{"compound": "K2RbSc3Te6", "space_group": "Cm", "method": "PET-OMat-S (machine-learned potential)", "heat of formation [eV/atom]": -1.24}
{"compound": "IrLaCa₂Ba", "space_group": "No. 123", "method": "optB88-vdW", "remark": "doubtful: it includes the strain energy of another functional's geometry", "heat of formation [eV/atom]": -0.35}
{"compound": "PbB2HfS6", "space_group": "R-3", "method": "MS-B86bl", "heat of formation [eV/atom]": -0.65}
{"compound": "CaCu2GaAl", "space_group": "I-4m2", "method": "r²SCAN+SOC", "heat of formation [eV/atom]": -0.30}
{"compound": "Ag₃SO₄F", "space_group": "No. 215", "method": "DFT (r2SCAN)", "heat of formation [eV/atom]": -1.02}
{"compound": "Sr2CuRuFe2Si4", "space_group": "C222", "method": "MACE-MPA-0 (machine-learned potential)", "heat of formation [eV/atom]": -0.41}
{"compound": "BiNa₂RbBr₆", "space_group": "No. 146", "method": "DFT-PBEsol", "heat of formation [eV/atom]": -1.40}
{"compound": "GaNaGe", "space_group": "No. 194", "method": "DFT (r2SCAN)", "heat of formation [eV/atom]": -0.22}
{"compound": "ReZnO₃", "space_group": "No. 148", "method": "DFT-PBEsol", "heat of formation [eV/atom]": -1.38}
{"compound": "PbSnSeTe", "space_group": "No. 31", "method": "DFT (LDA)", "heat of formation [eV/atom]": -0.35}
{"compound": "GaAl2BSb4", "space_group": "Pmm2", "method": "r²SCAN+rVV10", "heat of formation [eV/atom]": 0.02}
{"compound": "BaSrV2O7", "space_group": "C2", "method": "rev-vdW-DF2", "heat of formation [eV/atom]": -2.96}
{"compound": "Pb₂TeBrCl", "space_group": "No. 12", "method": "r²SCAN+rVV10", "heat of formation [eV/atom]": -0.96}
{"compound": "AuLa₂LiO₂S₂", "space_group": "No. 115", "method": "DFT-PBEsol", "heat of formation [eV/atom]": -2.25}
{"compound": "Cd₄PbSe₅", "space_group": "No. 44", "method": "PBEsol+D3(BJ)", "remark": "doubtful: it includes the strain energy of another functional's geometry", "heat of formation [eV/atom]": -0.39}
{"compound": "GaScS₃", "space_group": "No. 11", "method": "SCAN+rVV10", "heat of formation [eV/atom]": -1.50}